Calculated properties

Formula; Space group; Case; Functional; Remark; Result
tetragonal K₂TaNbO₆; P4/mmm; at 4 gigapascals; rSCAN; doubtful; hole mass (harmonic mean over directions) 1.438 m_e
alpha-Ga; -; biaxially strained by +3.6% in the (100) plane, cell otherwise fixed; PBEsol; -; lowest optical phonon at the zone centre (negative if imaginary) 78.62 cm⁻¹
monoclinic NiAl₅; C2/m; biaxially strained by +4.5% in the (001) plane, cell otherwise fixed; r2SCAN; -; "density of states within about 0.2 eV of the Fermi level 0.391 states/eV per atom; mean in-plane stress, positive in tension 9.072 GPa"
tetragonal PbSn₄Se₅; I4/mmm; (001) biaxial strain, ε = -1.2%; PBEsol; -; strain normal to the (001) plane 0.198 %
trigonal Cd₃Zn₃Se₂Te₄; P3m1; uniaxially strained by +2% along [11̄00]; PBE; -; mean transverse strain -0.587 %
Pb3GeTe4; Cm; at 3 GPa; rev-vdW-DF2; -; volume 31.0 Å³/atom
orthorhombic CsGeI₂Br; Pmmm; (001) biaxial strain, ε = +1%; PET-OMAD-S (machine-learned potential); -; "energy relative to the unstrained cell 0.995 meV/atom; mean in-plane stress, positive in tension 0.413 GPa"
cubic Si₃C₅; P4̄3m; (001) biaxial strain, ε = -1.5%; PBE+D3; -; volume 9.0 Å³/atom